We ran r2SCAN on orthorhombic BaSi2O2N2 (space group Cmc2_1, orthorhombic) and found that its electron polaron coupling constant α is 4.03, its Eb (electron polaron) is 179 meV, its Frohlich coupling strength for holes is 6.67 and its ⟨ħω_LO⟩ is 41 meV.

When monoclinic K2TiS3 (space group C2/c, monoclinic) is calculated with r2SCAN+rVV10 and r2SCAN, the electron polaron coupling constant α is 2.96, the Eb (electron polaron) is 99 meV, the e⁻ polaron eff. mass is 2.6 m₀, the Frohlich coupling strength for holes is 2.81, the E_bind of the hole polaron is 91 meV and the hole-polaron mass m_pol is 2.1 m₀.

We ran r2SCAN on cubic IrPS (space group P2_13, cubic) and found that its electron polaron coupling constant α is 0.161, its Eb (electron polaron) is 7.9 meV, its e⁻ polaron eff. mass is 0.58 m₀, its Frohlich coupling strength for holes is 0.171, its E_bind of the hole polaron is 8.4 meV and its hole-polaron mass m_pol is 0.63 m₀.

When monoclinic bismuth oxide (space group P2_1/c, monoclinic) is calculated with r2SCAN, the electron polaron coupling constant α is 2.86, the Eb (electron polaron) is 134 meV, the e⁻ polaron eff. mass is 1.9 m₀, the Frohlich coupling strength for holes is 3.82, the E_bind of the hole polaron is 181 meV and the hole-polaron mass m_pol is 4.6 m₀.

When simmonsite Na2LiAlF6 is calculated with r2SCAN, the electron polaron coupling constant α is 4.59, the Eb (electron polaron) is 287 meV, the e⁻ polaron eff. mass is 1.9 m₀ and the ⟨ħω_LO⟩ is 58 meV.

When tetragonal RuGa3 (space group P4_2/mnm, tetragonal) is calculated with r2SCAN, the electron polaron coupling constant α is 0.514, the Eb (electron polaron) is 14 meV, the e⁻ polaron eff. mass is 0.78 m₀, the Frohlich coupling strength for holes is 0.340, the E_bind of the hole polaron is 9.5 meV and the hole-polaron mass m_pol is 0.31 m₀.

When cadmium metagermanate ilmenite (space group R-3, rhombohedral) is calculated with r2SCAN, the electron polaron coupling constant α is 1.10, the Eb (electron polaron) is 75 meV, the e⁻ polaron eff. mass is 0.28 m₀ and the ⟨ħω_LO⟩ is 67 meV.

We ran r2SCAN on orthorhombic BaAgP3O9 (space group P2_12_12_1, orthorhombic) and found that its electron polaron coupling constant α is 3.40, its Eb (electron polaron) is 147 meV, its e⁻ polaron eff. mass is 1.1 m₀ and its ⟨ħω_LO⟩ is 41 meV.